DFT results

compound & symmetry & system & method & remark & result \\
\hline
amorphous Al$_{2}$O$_{3}$ surface with an OH density of 7.2 nm⁻² & - & reaction W(CO)6 → W(CO)5* + CO at a full inhibitor layer of (dimethylamino)trimethylsilane (bound by SiMe3(NMe2) + H* → SiC3H9* + C2H7N; 2.7 per nm²), less one molecule per cell,, cell footprint 1.11 nm² & rev-vdW-DF2//r²SCAN+rVV10 & not checked against measurements; one patch of a glass that a learned potential made; the slab has a lower form & transition-state energy relative to the separated reactants 0.97 eV; activation energy E$_{a}$ referenced to the adsorbed state 1.47 eV; inhibitor-induced shift in transition-state energy (inhibited minus uninhibited surface, each at its best site) 0.28 eV; energy of the adsorbed products relative to the separated reactants 0.09 eV; reaction energy from the separated reactants to the separated products 0.31 eV \\
gas-phase Cl-loss channel [RuF2Cl]⁺ → [RuF2]⁺ + Cl & - & - & ωB97M-V//ωB97X-D3(BJ) & not checked against measurements; a ground state's spin is unsure & ΔE$_{diss}$(0 K) 2.26 eV \\
Zn+V co-substituted AlN in the zinc blende structure (cation site fractions: Zn 4.17%, V 2.08%) & - & fully relaxed Al$_{45}$Zn$_{2}$VN$_{48}$ supercell, one special quasi-random structure & r²SCAN+rVV10 & not checked against measurements & lattice constant a 4.377 Å \\
free-standing (010) slab of monoclinic (P21/c) Hf$_{0.5}$Zr$_{0.5}$O$_{2}$ with 6 cation layers & - & alternate-plane Hf/Zr ordering, 2×1 lateral supercell, bare surfaces & r²SCAN+rVV10 & not checked against measurements; the k-mesh can miss a band edge & VBM depth below the mean vacuum level of the two faces 8.25 eV; EA (average of both surfaces) 4.14 eV; calculated bandgap energy (counting any surface states) 4.11 eV \\
aqueous cleavage of the Sn-O bond of Sn(OH)3-OZn(OH)(H2O)2 (a cluster model of an oxide of In, Ga, Zn or Sn, such as IGZO or ITO) by HF with H3O⁺ & - & microsolvated by 3 additional H2O, c(preassociated etchant) = 1 mol/L, entering ligand first adds to the metal center & ωB97M-V/SMD//B3LYP-D4 & this method missed its lab check; in ωB97M-V/SMD it lies below a neighboring minimum, so is no barrier from that side; includes the metal's uptake of water; the metal may hold too few waters; forms with a further bridge, which can be much lower, were left out & ΔG(TS3, Sn–O cleavage) vs. separated reactants at 25 °C -151.7 kJ/mol \\
bare Ru(0001) & - & trimethoxy(propyl)silane adsorbed, 1.01 nm² cell, gas at 10 Pa & transition-state theory on rev-vdW-DF2//r²SCAN+rVV10 & this method missed its lab check on desorption & log₁₀ of the equilibrium fractional surface coverage of the undissociated molecule at 250 °C, reactions excluded -2.7 \\
orthorhombic SrPdTl$_{2}$ & Cmcm & relaxed using the r2SCAN functional, a the shortest axis and b the longest & LAK + Boltzmann transport with a constant mean free path & the same calculation in r2SCAN missed its lab check; a component's sign depends on the scattering that is assumed & low-field Hall coefficient R$_{0}$ for H ∥ a at T = 295 K -2.87 ×10⁻¹⁰ m³/C; ordinary R$_{H}$ at 295 K (H ∥ b, low-field limit, negative if electron-like) -0.800 ×10⁻¹⁰ m³/C; ordinary Hall coefficient R$_{0}$ in the low-field limit (T = 295 K, H ∥ c, negative for electrons) -0.888 ×10⁻¹⁰ m³/C; orientationally averaged weak-field ordinary Hall coefficient at 295 K -1.52 ×10⁻¹⁰ m³/C \\
gas-phase dissociative ionization e⁻ + Rh(EtCp)(CO)2 → Rh(EtCp)(CO)⁺ + CO + 2 e⁻ & - & - & ωB97M-V//ωB97X-D3(BJ) & not checked against measurements; far from the other functionals & thermodynamic threshold energy at 0 K 8.64 eV \\